Calculated properties

Q: What does DFT (r2SCAN) give for cubic Sc3ZrN3 (I-43m, No. 217)?
A: The spin polarisation of the current, negative for the minority spin is 0.00 %, the lowest plasma frequency of any direction is 1.97 eV, the highest plasma frequency of any direction is 1.97 eV, the resistivity times mean free path is 33.6 10⁻¹⁶ Ω m², the resistivity times mean free path, along the best axis is 33.6 10⁻¹⁶ Ω m² and the resistivity times mean free path, along the worst axis is 33.6 10⁻¹⁶ Ω m².